DFT results

We ran r2SCAN+rVV10 on K₆I₅Br (C2/m, No. 12) and found that its volume is 41.6 Å³/atom.
We ran r²SCAN on MgAgSb (I-4c2) and found that its field gradient Vzz (Mg) is -0.43 ×10²¹ V/m², its field gradient's asymmetry (Mg) is 0.48, its quadrupole coupling size (Mg) is 2.05 MHz, its highest NQR line (Mg) is 0.589 MHz, its field gradient Vzz (Sb) is 6.81 ×10²¹ V/m² and its field gradient's asymmetry (Sb) is 0.20.
We ran r²SCAN on Zr₃Tc₂Au (P4/mmm, No. 123) and found that its states at the Fermi level per eV per atom of its element (Zr 4d) is 0.70, its states at the Fermi level per eV per atom of its element (Tc 4d) is 0.40 and its states at the Fermi level per eV per atom of its element (Au 5d) is 0.21.
When Na3Pa3UN8 (R-3m) is calculated with r²SCAN, the electrons per atom (filled shells, U 5f) is 2.6, the band centre from the valence band top (filled shells, U 5f) is -1.11 eV, the electrons per atom (filled shells, N 2p) is 3.8 and the band centre from the valence band top (filled shells, N 2p) is -1.64 eV.